revTPSS run on Ruddlesden-Popper Sr2ZrO4 (I4/mmm) (remark: doubtful) finished: CBM effective mass = 0.52 m₀